DFT results

- orthorhombic Cd2ZnO3 (Imm2, orthorhombic): HSE06+D3 theoretical bandgap 1.28 eV
- rhombohedral GaSiTe (R-3m, rhombohedral): hybrid DFT (HSE06) theoretical bandgap 1.38 eV
- SmZn3P3 (P63/mmc): hybrid DFT (HSE06) (remark: 4f levels left out) theoretical bandgap 0.59 eV
- TlSb(PO4)2 (P-3): r2SCAN+rVV10 theoretical bandgap 3.41 eV
- Mg7RuBe8Si16P32 (P1): HSEsol theoretical bandgap 0.98 eV
- AgMg2GaTe4 (I-42m): hybrid DFT (HSE06) theoretical bandgap 2.13 eV
- tetragonal Ag4ZrSe4 (I-42m, tetragonal): r2SCAN+rVV10 theoretical bandgap 1.32 eV
- rhombohedral Pd4Al3 (R-3, rhombohedral): DFT (r2SCAN) theoretical bandgap 0.00 eV